Relaxed structures from a DFT study of an ordered monolayer of the carboxylic acid C3H6O2 (R-COOH → RCOO* + H*, R = ethyl, H* on a surface anion) on bare rutile SnO2(110)

They can include metastable forms, forms that only their symmetry keeps from distorting, and reference structures, such as a clean host or a free molecule. Many lattices were held, and may come from another functional. Learned potentials proposed many of the starting structures, and made any amorphous part.

A slab (6 C, 12 H, 36 O and 16 Sn atoms), relaxed in rev-vdW-DF2 with the first 24 atoms held:
70
Lattice="5.2423 3.6658 0 -3.8451 5.4987 0 0 0 36" pbc="T T F"
O 0.697 4.582 1
O 3.318 6.415 1
Sn -0.614 3.666 2.164
Sn 2.007 5.498 2.164
O 0.594 1.937 2.285
O 3.216 3.77 2.285
O -1.823 5.394 2.286
O 0.799 7.226 2.286
Sn 2.619 1.833 2.57
Sn 5.24 3.666 2.57
O 0.697 4.582 3.616
O 3.318 6.415 3.616
O 2.619 1.833 4.556
O 5.24 3.666 4.556
Sn 0.696 4.582 5.634
Sn 3.317 6.415 5.634
O 0.139 2.589 5.745
O 2.76 4.421 5.745
O -1.367 4.743 5.744
O 1.254 6.576 5.744
Sn 1.308 0.917 5.898
Sn 3.93 2.749 5.898
O 2.619 1.833 7.166
O 5.24 3.666 7.166
O 0.694 4.585 7.776
O 3.319 6.412 7.776
Sn -0.614 3.665 9.106
Sn 2.007 5.497 9.106
O 0.567 1.984 9.19
Sn 5.237 3.669 9.244
O 3.181 3.811 9.19
O -1.794 5.346 9.188
O 0.833 7.184 9.189
Sn -1.223 7.326 9.246
O 0.693 4.586 10.458
O 3.321 6.409 10.455
O 5.228 3.681 11.297
O -1.212 7.307 11.303
Sn 0.697 4.579 12.547
Sn 3.322 6.408 12.538
O 0.142 2.592 12.567
O 2.754 4.42 12.562
O -1.365 4.729 12.564
Sn -2.536 6.408 12.624
O 1.264 6.568 12.569
Sn 0.086 8.243 12.62
O 1.415 9.129 13.943
O 2.603 1.852 13.961
O -1.726 2.481 14.618
O 0.519 4.841 14.619
H 2.164 2.455 14.701
H 1.82 8.478 14.688
C 0.828 4.232 15.723
C 3.008 6.646 15.695
O 1.556 3.216 15.825
O 2.253 7.653 15.762
H 3.929 3.965 16.289
H 0.063 1.407 16.49
H -0.887 4.883 16.775
C 4.336 4.773 16.908
H 0.464 5.953 16.919
C 0.201 4.881 16.95
C 3.365 5.942 16.987
H 2.409 5.617 17.411
H -1.54 3.054 17.686
H 4.508 4.365 17.918
H 0.465 3.142 18.244
C 0.553 4.235 18.29
H 1.585 4.447 18.603
H -0.116 4.611 19.079

A slab (6 C, 12 H, 36 O and 16 Sn atoms), relaxed in rev-vdW-DF2 with the first 24 atoms held:
70
Lattice="-6.4663 3.6658 0 -5.2423 -3.6658 0 0 0 36" pbc="T T F"
O -7.167 -0.917 1
O -4.546 0.916 1
Sn -5.856 0 2.164
Sn -3.235 1.833 2.164
O -4.648 -1.729 2.285
O -9.686 -0.105 2.286
O -2.027 0.104 2.285
O -7.065 1.728 2.286
Sn -2.623 -1.833 2.57
Sn -0.002 0 2.57
O -7.167 -0.917 3.616
O -4.546 0.916 3.616
O -2.624 -1.833 4.556
O -0.003 0 4.556
Sn -7.167 -0.917 5.634
Sn -4.546 0.916 5.634
O -5.103 -1.077 5.745
O -9.231 -0.756 5.744
O -2.482 0.756 5.745
O -6.61 1.077 5.744
Sn -3.934 -2.749 5.898
Sn -1.313 -0.916 5.898
O -2.623 -1.833 7.166
O -0.002 0 7.166
O -7.16 -0.915 7.768
O -4.555 0.92 7.768
Sn -8.477 -1.831 9.077
Sn -5.859 0.003 9.11
Sn -5.244 -3.662 9.241
O -4.68 -1.676 9.175
O -9.653 -0.145 9.182
O -2.06 0.147 9.192
O -7.038 1.683 9.19
Sn -2.627 -1.832 9.266
O -7.182 -0.931 10.443
O -4.528 0.933 10.438
O -5.233 -3.653 11.28
O -2.641 -1.834 11.336
O -6.614 1.087 12.422
O -5.095 -1.076 12.462
Sn -7.151 -0.898 12.521
Sn -4.562 0.92 12.509
Sn -1.299 -0.886 12.613
Sn -3.956 -2.767 12.681
O -9.207 -0.772 12.692
O -2.509 0.796 12.678
O -2.603 -1.809 13.94
O -0.025 -0.013 13.945
O -6.806 -0.624 14.649
O -4.904 0.678 14.625
H -2.437 -1.702 14.943
C -5.849 0.031 15.202
H -0.344 0.104 15.322
O -2.045 -1.411 16.414
O -0.482 0.246 16.38
C -5.826 0.014 16.714
H -5.547 -1.021 16.987
C -1.342 -0.547 16.975
H -6.868 0.149 17.049
H -3.841 0.849 17.009
H -5.131 2.06 17.046
C -4.874 1.03 17.339
H -4.91 0.958 18.437
C -1.426 -0.331 18.471
H -1.796 0.7 18.622
H -3.331 -1.333 18.788
H -6.86 3.333 18.863
H -8.385 1.299 19.065
C -2.308 -1.345 19.19
H -2.352 -1.122 20.267

A slab (6 C, 12 H, 36 O and 16 Sn atoms), relaxed in rev-vdW-DF2 with the first 24 atoms held:
70
Lattice="5.2423 3.6658 0 -3.8451 5.4987 0 0 0 36" pbc="T T F"
O 0.697 4.582 1
O 3.318 6.415 1
Sn -0.614 3.666 2.164
Sn 2.007 5.498 2.164
O 0.594 1.937 2.285
O 3.216 3.77 2.285
O -1.823 5.394 2.286
O 0.799 7.226 2.286
Sn 2.619 1.833 2.57
Sn 5.24 3.666 2.57
O 0.697 4.582 3.616
O 3.318 6.415 3.616
O 2.619 1.833 4.556
O 5.24 3.666 4.556
Sn 0.696 4.582 5.634
Sn 3.317 6.415 5.634
O 0.139 2.589 5.745
O 2.76 4.421 5.745
O -1.367 4.743 5.744
O 1.254 6.576 5.744
Sn 1.308 0.917 5.898
Sn 3.93 2.749 5.898
O 2.619 1.833 7.166
O 5.24 3.666 7.166
O 0.708 4.591 7.767
O 3.305 6.407 7.769
Sn -0.614 3.666 9.064
Sn 2.006 5.498 9.118
Sn 0.003 0.004 9.244
O 0.564 1.986 9.161
O 3.182 3.811 9.21
O -1.787 5.349 9.162
O 0.826 7.181 9.211
Sn 2.613 1.828 9.266
O -1.898 2.767 10.439
O 0.67 4.563 10.436
O 0.041 0.034 11.283
O 2.574 1.803 11.341
O 2.76 4.421 12.413
O 1.253 6.577 12.408
Sn 0.706 4.591 12.506
Sn 3.307 6.409 12.513
Sn 3.952 2.766 12.576
Sn 1.286 0.902 12.721
O 0.122 2.619 12.715
O -1.347 4.717 12.711
O 5.197 3.636 13.937
O -1.174 7.363 13.949
O 1.044 4.832 14.617
O 2.932 6.152 14.63
H 2.829 1.996 14.945
C 1.986 5.494 15.189
H 5.114 3.58 15.324
O 5.144 3.6 16.408
O 3.263 2.323 16.451
C 1.951 5.479 16.7
C 4.186 2.95 17.016
H 1.946 4.414 16.989
H 0.951 5.854 16.98
H -1.182 2.2 17.075
H -2.193 3.654 17.075
C 3.077 6.261 17.367
C 4.244 2.989 18.532
H 2.987 6.198 18.464
H 0.112 1.175 18.837
H -2.722 5.221 18.836
H 3.263 3.37 18.868
H 0.42 7.435 18.865
C 0.147 0.121 19.146
H 0.09 0.08 20.244

A slab (32 O and 16 Sn atoms), relaxed in rev-vdW-DF2 with the first 24 atoms held:
48
Lattice="-6.4663 3.6658 0 -5.2423 -3.6658 0 0 0 36" pbc="T T F"
O -7.167 -0.917 1
O -4.546 0.916 1
Sn -5.856 0 2.164
Sn -3.235 1.833 2.164
O -4.648 -1.729 2.285
O -9.686 -0.105 2.286
O -2.027 0.104 2.285
O -7.065 1.728 2.286
Sn -2.623 -1.833 2.57
Sn -0.002 0 2.57
O -7.167 -0.917 3.616
O -4.546 0.916 3.616
O -2.624 -1.833 4.556
O -0.003 0 4.556
Sn -7.167 -0.917 5.634
Sn -4.546 0.916 5.634
O -5.103 -1.077 5.745
O -9.231 -0.756 5.744
O -2.482 0.756 5.745
O -6.61 1.077 5.744
Sn -3.934 -2.749 5.898
Sn -1.313 -0.916 5.898
O -2.623 -1.833 7.166
O -0.002 0 7.166
O -7.168 -0.914 7.743
O -4.547 0.918 7.743
Sn -5.857 0.001 9.028
Sn -3.236 1.834 9.026
O -4.686 -1.672 9.177
O -9.648 -0.158 9.18
O -2.065 0.161 9.178
O -7.027 1.675 9.179
Sn -2.623 -1.832 9.295
Sn -0.003 0.002 9.295
O -7.167 -0.915 10.391
O -4.546 0.918 10.391
O -5.246 -3.662 11.344
O -2.625 -1.829 11.344
Sn -7.168 -0.914 12.397
Sn -4.547 0.92 12.397
O -5.141 -1.021 12.702
O -9.195 -0.804 12.704
O -2.521 0.812 12.706
O -6.574 1.028 12.701
Sn -3.935 -2.746 12.819
Sn -1.314 -0.913 12.818
O -5.245 -3.663 14.013
O -2.624 -1.829 14.013

A slab (6 C, 12 H, 52 O and 24 Sn atoms), relaxed in rev-vdW-DF2 with the first 36 atoms held:
94
Lattice="-9.0874 1.8329 0 1.2239 -7.3316 0 0 0 36" pbc="T T F"
O -0.701 -4.583 1
O -7.167 -0.917 1
O -4.546 0.916 1
Sn -2.011 -5.499 2.164
Sn 0.61 -3.666 2.164
Sn -5.856 0 2.164
O -5.841 -5.604 2.286
O -3.22 -3.771 2.286
O -7.269 -3.562 2.285
O -0.599 -1.938 2.286
O -4.648 -1.729 2.285
O -2.027 0.104 2.285
Sn -5.245 -3.666 2.57
Sn -2.623 -1.833 2.57
Sn -0.002 0 2.57
O -0.701 -4.583 3.616
O -7.167 -0.917 3.616
O -4.546 0.916 3.616
O -5.245 -3.666 4.556
O -2.624 -1.833 4.556
O -0.003 0 4.556
Sn -0.701 -4.582 5.634
Sn -7.167 -0.917 5.634
Sn -4.546 0.916 5.634
O -1.258 -6.576 5.745
O -2.765 -4.422 5.744
O -7.725 -2.91 5.745
O -0.144 -2.589 5.744
O -5.103 -1.077 5.745
O -6.61 1.077 5.744
Sn -6.555 -4.582 5.898
Sn -3.934 -2.749 5.898
Sn -1.313 -0.916 5.898
O -5.245 -3.666 7.166
O -2.623 -1.833 7.166
O -0.002 0 7.166
O -0.684 -4.597 7.769
O -7.154 -0.935 7.776
O -4.537 0.9 7.769
Sn -2.004 -5.504 9.094
O -3.185 -3.828 9.147
O -0.554 -1.987 9.137
Sn -8.47 -1.837 9.099
Sn -5.852 -0.011 9.095
O -5.805 -5.655 9.184
O -7.292 -3.525 9.241
Sn -2.611 -1.845 9.239
O -4.677 -1.694 9.207
O -2.05 0.149 9.194
Sn -5.231 -3.678 9.259
Sn 0.003 -0.013 9.258
O -3.345 -6.404 10.433
O -0.709 -4.544 10.437
O -7.178 -0.896 10.471
O -5.2 -3.694 11.334
O -2.561 -1.9 11.262
O -9.029 1.705 11.323
O -1.212 -6.6 12.354
Sn -0.704 -4.613 12.512
O -2.763 -4.455 12.512
O -7.734 -2.953 12.537
O -5.09 -1.073 12.537
Sn -4.491 0.887 12.5
Sn -6.536 -4.62 12.602
Sn -7.142 -0.947 12.551
Sn -3.866 -2.736 12.665
O -0.096 -2.655 12.746
Sn -1.329 -0.973 12.678
O -6.55 1.047 12.763
O -7.863 -5.471 13.978
O -5.28 -3.624 14.001
O -2.631 -1.819 13.952
H -5.791 -2.918 14.484
O -2.851 -6.301 14.61
O -0.951 -4.996 14.633
H -8.644 1.201 14.642
O -6.913 -1.388 14.652
C -1.834 -5.76 15.171
C -7.501 -0.847 15.689
O -8.114 0.24 15.685
H -7.203 -3.652 16.219
C -1.644 -6.053 16.644
H -3.399 -0.823 16.566
H -5.664 -2.881 16.695
H -0.561 -6.188 16.8
C -6.73 -2.978 16.95
C -7.425 -1.623 16.992
H -4.744 0.245 17.031
C -3.664 0.076 17.143
H -1.919 -5.129 17.185
H -8.473 -1.725 17.324
H -6.951 -0.951 17.728
H -6.787 -3.464 17.936
H -3.447 -0.108 18.205

A slab (6 C, 12 H, 52 O and 24 Sn atoms), relaxed in rev-vdW-DF2 with the first 36 atoms held:
94
Lattice="7.8635 5.4987 0 -3.8451 5.4987 0 0 0 36" pbc="T T F"
O 0.697 4.582 1
O 3.318 6.415 1
O 5.939 8.248 1
Sn -0.614 3.666 2.164
Sn 2.007 5.498 2.164
Sn 4.628 7.331 2.164
O 0.594 1.937 2.285
O 3.216 3.77 2.285
O -1.823 5.394 2.286
O 5.837 5.603 2.285
O 0.799 7.226 2.286
O 3.42 9.059 2.286
Sn 2.619 1.833 2.57
Sn 5.24 3.666 2.57
Sn 7.861 5.499 2.57
O 0.697 4.582 3.616
O 3.318 6.415 3.616
O 5.939 8.248 3.616
O 2.619 1.833 4.556
O 5.24 3.666 4.556
O 7.861 5.499 4.556
Sn 0.696 4.582 5.634
Sn 3.317 6.415 5.634
Sn 5.939 8.248 5.634
O 0.139 2.589 5.745
O 2.76 4.421 5.745
O -1.367 4.743 5.744
O 5.381 6.254 5.745
O 1.254 6.576 5.744
O 3.875 8.409 5.744
Sn 1.308 0.917 5.898
Sn 3.929 2.749 5.898
Sn 6.551 4.582 5.898
O 2.619 1.833 7.166
O 5.24 3.666 7.166
O 7.861 5.499 7.166
O 0.691 4.578 7.769
O 3.323 6.419 7.767
O 5.936 8.246 7.778
Sn -0.622 3.662 9.107
Sn 2.005 5.496 9.085
Sn 4.634 7.336 9.096
Sn 2.615 1.829 9.242
O 0.554 1.983 9.164
O 3.187 3.817 9.179
O -1.796 5.341 9.161
O 5.809 5.647 9.215
O 0.834 7.183 9.182
O 3.453 9.02 9.215
Sn 0.003 0.005 9.261
Sn 5.239 3.664 9.253
O 0.682 4.582 10.435
O 3.329 6.422 10.42
O 5.936 8.24 10.487
O 0.035 0.03 11.328
O 2.584 1.812 11.266
O 5.236 3.664 11.325
O 2.757 4.428 12.406
Sn 0.698 4.602 12.506
Sn 3.296 6.404 12.477
O 1.261 6.598 12.453
Sn 3.872 2.725 12.628
Sn 6.567 4.592 12.583
O -1.354 4.735 12.626
Sn 5.932 8.257 12.588
O 3.853 8.379 12.629
Sn 1.351 0.957 12.735
O 0.124 2.628 12.672
O 5.344 6.26 12.678
O 2.652 1.871 13.967
O 5.249 3.677 13.995
O 7.836 5.48 13.958
H 4.846 4.327 14.612
O 1.058 4.853 14.624
O 3.013 6.079 14.628
H 7.279 5.998 14.696
O 5.788 8.43 14.694
C 2.003 5.501 15.189
O 6.398 6.49 15.716
C 5.876 7.637 15.71
H 3.645 9.326 16.253
H -2.75 4.775 16.517
H 0.057 6.833 16.521
H 1.548 7.81 16.604
C 1.891 5.653 16.686
C 4.509 9.45 16.922
C 1.05 6.908 16.992
C 5.32 8.165 17.019
H 1.401 4.756 17.091
H 2.9 5.746 17.115
H 4.733 7.341 17.459
H -1.674 2.79 17.689
H 4.137 9.746 17.914
H 0.923 7.02 18.078

A slab (6 C, 12 H, 52 O and 24 Sn atoms), relaxed in rev-vdW-DF2 with the first 36 atoms held:
94
Lattice="-9.0874 1.8329 0 1.2239 -7.3316 0 0 0 36" pbc="T T F"
O -0.701 -4.583 1
O -7.167 -0.917 1
O -4.546 0.916 1
Sn -2.011 -5.499 2.164
Sn 0.61 -3.666 2.164
Sn -5.856 0 2.164
O -5.841 -5.604 2.286
O -3.22 -3.771 2.286
O -7.269 -3.562 2.285
O -0.599 -1.938 2.286
O -4.648 -1.729 2.285
O -2.027 0.104 2.285
Sn -5.245 -3.666 2.57
Sn -2.623 -1.833 2.57
Sn -0.002 0 2.57
O -0.701 -4.583 3.616
O -7.167 -0.917 3.616
O -4.546 0.916 3.616
O -5.245 -3.666 4.556
O -2.624 -1.833 4.556
O -0.003 0 4.556
Sn -0.701 -4.582 5.634
Sn -7.167 -0.917 5.634
Sn -4.546 0.916 5.634
O -1.258 -6.576 5.745
O -2.765 -4.422 5.744
O -7.725 -2.91 5.745
O -0.144 -2.589 5.744
O -5.103 -1.077 5.745
O -6.61 1.077 5.744
Sn -6.555 -4.582 5.898
Sn -3.934 -2.749 5.898
Sn -1.313 -0.916 5.898
O -5.245 -3.666 7.166
O -2.623 -1.833 7.166
O -0.002 0 7.166
O -0.703 -4.569 7.766
O -7.174 -0.907 7.777
O -4.548 0.913 7.766
Sn -2.014 -5.494 9.082
Sn -8.473 -1.825 9.1
Sn -5.863 -0.002 9.103
O -5.809 -5.65 9.171
O -3.188 -3.811 9.181
Sn -5.249 -3.664 9.248
O -7.305 -3.511 9.15
O -0.57 -1.975 9.226
O -4.682 -1.679 9.171
O -2.057 0.153 9.203
Sn -7.86 -5.488 9.255
Sn -2.631 -1.829 9.252
O -0.684 -4.584 10.425
O -4.553 0.913 10.428
O -7.166 -0.924 10.484
O -7.802 -5.48 11.317
O -5.303 -3.626 11.279
O -2.659 -1.827 11.321
O -2.761 -4.405 12.384
O -1.257 -6.584 12.474
Sn -3.323 -6.383 12.492
Sn -0.72 -4.595 12.486
O -7.773 -2.909 12.649
O -5.081 -1.027 12.64
Sn -7.154 -0.932 12.588
Sn -1.294 -0.905 12.554
O -6.594 1.053 12.642
Sn -6.512 -4.554 12.729
Sn -3.983 -2.769 12.656
O -0.151 -2.614 12.656
O -5.176 -3.7 13.964
O -2.591 -1.807 13.99
O -0.063 0.012 13.964
O -2.969 -6.138 14.609
O -1.165 -4.705 14.627
H -2.104 -2.383 14.618
O -7.066 -1.063 14.689
H -8.863 1.136 14.693
C -2.084 -5.424 15.185
C -7.85 -0.797 15.683
O -8.741 0.094 15.702
H -7.9 -3.606 16.09
H -6.213 -3.073 16.096
C -2.098 -5.412 16.697
C -7.148 -3.052 16.674
C -7.61 -1.619 16.935
H -1.14 -5.863 17.012
H -4.238 -5.668 17.006
H -2.041 -4.356 17.014
H -4.537 0.146 17.004
C -3.289 -6.132 17.318
H 0.554 -3.409 17.533
H -6.844 -1.068 17.514
H -6.993 -3.583 17.625
H -3.225 -6.094 18.415

A slab (6 C, 12 H, 52 O and 24 Sn atoms), relaxed in rev-vdW-DF2 with the first 36 atoms held:
94
Lattice="-9.0874 1.8329 0 1.2239 -7.3316 0 0 0 36" pbc="T T F"
O -0.701 -4.583 1
O -7.167 -0.917 1
O -4.546 0.916 1
Sn -2.011 -5.499 2.164
Sn 0.61 -3.666 2.164
Sn -5.856 0 2.164
O -5.841 -5.604 2.286
O -3.22 -3.771 2.286
O -7.269 -3.562 2.285
O -0.599 -1.938 2.286
O -4.648 -1.729 2.285
O -2.027 0.104 2.285
Sn -5.245 -3.666 2.57
Sn -2.623 -1.833 2.57
Sn -0.002 0 2.57
O -0.701 -4.583 3.616
O -7.167 -0.917 3.616
O -4.546 0.916 3.616
O -5.245 -3.666 4.556
O -2.624 -1.833 4.556
O -0.003 0 4.556
Sn -0.701 -4.582 5.634
Sn -7.167 -0.917 5.634
Sn -4.546 0.916 5.634
O -1.258 -6.576 5.745
O -2.765 -4.422 5.744
O -7.725 -2.91 5.745
O -0.144 -2.589 5.744
O -5.103 -1.077 5.745
O -6.61 1.077 5.744
Sn -6.555 -4.582 5.898
Sn -3.934 -2.749 5.898
Sn -1.313 -0.916 5.898
O -5.245 -3.666 7.166
O -2.623 -1.833 7.166
O -0.002 0 7.166
O -3.336 -6.401 7.769
O -0.708 -4.566 7.769
O -7.181 -0.898 7.777
Sn -2.017 -5.493 9.095
Sn 0.605 -3.654 9.097
O -4.692 -1.679 9.138
Sn -5.863 0.005 9.097
O -5.817 -5.639 9.238
O -3.195 -3.815 9.193
O -7.304 -3.508 9.186
O -0.568 -1.971 9.208
Sn -2.634 -1.822 9.238
O -2.061 0.162 9.151
Sn 1.21 -7.319 9.258
Sn -5.248 -3.653 9.258
O -0.679 -4.593 10.434
O -4.543 0.885 10.439
O -7.152 -0.934 10.471
O 1.188 -7.305 11.331
O -5.295 -3.548 11.325
O -2.688 -1.767 11.261
O -2.807 -4.399 12.377
O -1.253 -6.544 12.496
Sn -3.313 -6.387 12.513
Sn -0.753 -4.553 12.504
O -0.156 -2.593 12.507
Sn -7.188 -0.887 12.55
Sn -6.568 -4.547 12.605
O -6.596 1.115 12.574
Sn -3.914 -2.692 12.683
O -5.147 -1.013 12.743
Sn -1.376 -0.93 12.654
O -7.779 -2.881 12.754
O -5.248 -3.683 13.979
O -2.602 -1.849 13.951
O -9.052 1.792 13.998
H -8.56 1.07 14.478
O -3.017 -6.054 14.631
O -1.125 -4.731 14.63
H -5.724 -3.048 14.643
O -7.522 -0.516 14.648
C -2.109 -5.341 15.19
O -6.474 -2.242 15.686
C -7.235 -1.254 15.69
H -0.727 -2.05 16.191
H -3.055 -3.124 16.46
H -4.299 -4.391 16.581
H -8.73 1.135 16.617
C -2.25 -5.15 16.681
C 0.03 -1.707 16.912
C -3.316 -4.072 16.956
C -7.886 -0.847 17.001
H -2.552 -6.11 17.127
H -1.275 -4.85 17.09
H -8.181 -1.791 17.488
H -7.076 -0.435 17.63
H -0.456 -1.612 17.895
H -3.395 -3.892 18.038

A slab (3 C, 6 H, 34 O and 16 Sn atoms), relaxed in rev-vdW-DF2 with the first 24 atoms held:
59
Lattice="5.2423 3.6658 0 -3.8451 5.4987 0 0 0 36" pbc="T T F"
O 0.697 4.582 1
O 3.318 6.415 1
Sn -0.614 3.666 2.164
Sn 2.007 5.498 2.164
O 0.594 1.937 2.285
O 3.216 3.77 2.285
O -1.823 5.394 2.286
O 0.799 7.226 2.286
Sn 2.619 1.833 2.57
Sn 5.24 3.666 2.57
O 0.697 4.582 3.616
O 3.318 6.415 3.616
O 2.619 1.833 4.556
O 5.24 3.666 4.556
Sn 0.696 4.582 5.634
Sn 3.317 6.415 5.634
O 0.139 2.589 5.745
O 2.76 4.421 5.745
O -1.367 4.743 5.744
O 1.254 6.576 5.744
Sn 1.308 0.917 5.898
Sn 3.93 2.749 5.898
O 2.619 1.833 7.166
O 5.24 3.666 7.166
O -1.92 2.763 7.77
O 0.681 4.582 7.764
Sn -0.617 3.67 9.112
Sn 2.004 5.5 9.063
O 0.566 1.99 9.195
Sn 5.232 3.669 9.236
O 3.175 3.816 9.154
O -1.789 5.356 9.212
O 0.826 7.179 9.181
Sn 2.62 1.841 9.279
O 0.724 4.592 10.431
O 3.3 6.385 10.444
O 5.186 3.675 11.262
O 2.64 1.881 11.369
O -1.374 4.744 12.385
O 0.15 2.604 12.475
Sn -1.92 2.755 12.516
Sn 0.675 4.585 12.492
Sn 1.27 0.893 12.617
Sn 3.972 2.794 12.711
O 2.716 4.447 12.739
O 1.261 6.546 12.706
O -3.799 5.511 13.947
O -1.233 7.304 14.04
O -1.563 2.995 14.63
O 0.22 4.451 14.641
H -0.781 6.651 14.617
C -0.639 3.667 15.199
C -0.548 3.547 16.705
H -0.732 1.384 16.81
H 0.518 3.628 16.971
H 2.979 5.913 17.037
H -1.035 4.449 17.119
C -1.188 2.278 17.261
H -1.054 2.232 18.351

A slab (3 C, 6 H, 34 O and 16 Sn atoms), relaxed in rev-vdW-DF2 with the first 24 atoms held:
59
Lattice="-6.4663 3.6658 0 -5.2423 -3.6658 0 0 0 36" pbc="T T F"
O -7.167 -0.917 1
O -4.546 0.916 1
Sn -5.856 0 2.164
Sn -3.235 1.833 2.164
O -4.648 -1.729 2.285
O -9.686 -0.105 2.286
O -2.027 0.104 2.285
O -7.065 1.728 2.286
Sn -2.623 -1.833 2.57
Sn -0.002 0 2.57
O -7.167 -0.917 3.616
O -4.546 0.916 3.616
O -2.624 -1.833 4.556
O -0.003 0 4.556
Sn -7.167 -0.917 5.634
Sn -4.546 0.916 5.634
O -5.103 -1.077 5.745
O -9.231 -0.756 5.744
O -2.482 0.756 5.745
O -6.61 1.077 5.744
Sn -3.934 -2.749 5.898
Sn -1.313 -0.916 5.898
O -2.623 -1.833 7.166
O -0.002 0 7.166
O -7.182 -0.886 7.768
O -4.558 0.922 7.768
Sn -8.485 -1.825 9.072
Sn -5.865 0.011 9.106
Sn -2.633 -1.818 9.236
O -4.695 -1.674 9.157
O -9.668 -0.144 9.215
O -2.058 0.163 9.157
O -7.032 1.697 9.205
Sn -5.254 -3.65 9.278
O -7.179 -0.941 10.438
O -4.51 0.904 10.44
O -2.673 -1.764 11.261
O -5.289 -3.588 11.364
O -6.623 1.115 12.348
Sn -7.191 -0.859 12.505
Sn -4.569 0.916 12.508
O -5.136 -1.056 12.563
O -9.25 -0.773 12.645
Sn -3.906 -2.695 12.67
Sn -1.37 -0.905 12.656
O -2.509 0.832 12.755
O -9.066 1.826 13.941
O -6.449 3.647 14.039
O -6.904 -0.54 14.629
O -5.148 0.95 14.643
H -5.954 2.972 14.559
C -6.107 0.28 15.193
H -8.392 1.14 16.527
C -6.316 0.505 16.676
H -8.187 -0.585 16.898
H -5.864 1.473 16.94
C -7.785 0.418 17.094
H -5.715 -0.268 17.191
H -7.884 0.633 18.167

A slab (3 C, 6 H, 34 O and 16 Sn atoms), relaxed in rev-vdW-DF2 with the first 24 atoms held:
59
Lattice="5.2423 3.6658 0 -3.8451 5.4987 0 0 0 36" pbc="T T F"
O 0.697 4.582 1
O 3.318 6.415 1
Sn -0.614 3.666 2.164
Sn 2.007 5.498 2.164
O 0.594 1.937 2.285
O 3.216 3.77 2.285
O -1.823 5.394 2.286
O 0.799 7.226 2.286
Sn 2.619 1.833 2.57
Sn 5.24 3.666 2.57
O 0.697 4.582 3.616
O 3.318 6.415 3.616
O 2.619 1.833 4.556
O 5.24 3.666 4.556
Sn 0.696 4.582 5.634
Sn 3.317 6.415 5.634
O 0.139 2.589 5.745
O 2.76 4.421 5.745
O -1.367 4.743 5.744
O 1.254 6.576 5.744
Sn 1.308 0.917 5.898
Sn 3.93 2.749 5.898
O 2.619 1.833 7.166
O 5.24 3.666 7.166
O -1.907 2.744 7.765
O 0.694 4.564 7.77
Sn -0.611 3.66 9.113
Sn 2.009 5.495 9.064
O 0.839 7.18 9.143
O 0.562 1.973 9.216
O 3.189 3.817 9.191
O -1.794 5.339 9.186
Sn -1.217 7.325 9.237
Sn 1.395 9.153 9.279
O 0.707 4.619 10.447
O 3.283 6.413 10.429
O -1.159 7.295 11.262
O 1.388 9.094 11.368
O 0.151 2.577 12.351
Sn -1.897 2.737 12.486
Sn 0.698 4.566 12.524
O -1.372 4.715 12.517
Sn -2.496 6.428 12.619
O 2.761 4.441 12.676
Sn 0.047 8.191 12.709
O 1.306 6.539 12.765
O 2.565 1.826 13.945
O -0.003 0.027 14.039
H -0.47 0.69 14.594
O -1.371 2.791 14.63
O 0.399 4.264 14.639
C -0.456 3.496 15.198
C -0.343 3.387 16.704
H 0.637 2.912 16.897
H 3.7 5.257 17.025
H -0.248 4.417 17.086
H 2.793 6.771 17.176
C -1.479 2.629 17.382
H -1.324 2.609 18.47

A slab (32 O and 16 Sn atoms), relaxed in rev-vdW-DF2 with the first 24 atoms held:
48
Lattice="5.2423 3.6658 0 -3.8451 5.4987 0 0 0 36" pbc="T T F"
O 0.697 4.582 1
O 3.318 6.415 1
Sn -0.614 3.666 2.164
Sn 2.007 5.498 2.164
O 0.594 1.937 2.285
O 3.216 3.77 2.285
O -1.823 5.394 2.286
O 0.799 7.226 2.286
Sn 2.619 1.833 2.57
Sn 5.24 3.666 2.57
O 0.697 4.582 3.616
O 3.318 6.415 3.616
O 2.619 1.833 4.556
O 5.24 3.666 4.556
Sn 0.696 4.582 5.634
Sn 3.317 6.415 5.634
O 0.139 2.589 5.745
O 2.76 4.421 5.745
O -1.367 4.743 5.744
O 1.254 6.576 5.744
Sn 1.308 0.917 5.898
Sn 3.93 2.749 5.898
O 2.619 1.833 7.166
O 5.24 3.666 7.166
O 0.695 4.584 7.743
O 3.316 6.417 7.743
Sn -0.614 3.665 9.026
Sn 2.007 5.498 9.026
O 0.556 1.992 9.174
O 3.177 3.825 9.174
O -1.784 5.339 9.184
O 0.837 7.172 9.185
Sn 2.618 1.834 9.295
Sn 5.239 3.667 9.295
O 0.7 4.576 10.389
O 3.321 6.409 10.389
O 2.611 1.843 11.343
O 5.232 3.677 11.343
Sn 0.696 4.582 12.395
Sn 3.318 6.414 12.395
O 0.101 2.643 12.716
O 2.722 4.476 12.716
O -1.332 4.692 12.687
O 1.289 6.525 12.687
Sn 1.308 0.917 12.817
Sn 3.929 2.75 12.816
O -1.22 7.323 14.012
O 1.4 9.157 14.012
